Calculated properties

| compound | space group | case | method | lowest optical phonon frequency at Γ (imaginary shown as negative) [cm⁻¹] |
|---|---|---|---|---|
| MoV2S4Se2 | P-3m1 | - | rVV10 | 24.93 |
| TaPt5 | C2/m | - | EAM (force field) | 69.24 |
| ZnIn2SnN4 | I-4 | - | MACE-MPA-0 (machine-learned potential) | 118.4 |
| Ca2ZnCd3Ga2Al2 | C2 | - | r²SCAN | 53.38 |
| Cd3In3P3Se2S | Cm | at 1.5 GPa | SevenNet-l3i5 (machine-learned potential) | 45.04 |
| Au2InSn3 | P-4m2 | - | HSE06 | 28.92 |
| Sc2AuIn | P4/mmm | - | PET-MAD-S 1.6 (machine-learned potential) | 65.33 |
| iridium dinitride (IrN2) | P21/c | +0.75% uniaxial strain along [100] | PBEsol | 175.4 |
| Au2In2Sb | P-3m1 | -4.5% uniaxial strain along [11-20], other dimensions held | PBEsol | 55.70 |
| Li2BaGeSe2S2 | Fmm2 | - | PET-OMAD-S (machine-learned potential) | 64.87 |
| BaAg2SnS4 | I222 | -3.6% uniaxial strain along [010], other dimensions held | PBEsol | 41.61 |
| C2F6O3 | P-1 | at 4.5 GPa | PET-OMat-S+D3(BJ) (machine-learned potential) | 59.37 |
| Ru7Rh2 | P-31m | - | MACE-MPA-0 (machine-learned potential) | 100.5 |
| LaPdSi | I41md | +2.25% uniaxial strain along [110], other dimensions held | r²SCAN | 69.53 |
| K2Li2SeTe | P4mm | +2.4% uniaxial strain along [110], other dimensions held | PET-OMat-S (machine-learned potential) | 76.43 |
| Fe3Ge | Pm-3m | - | LDA | 171.0 |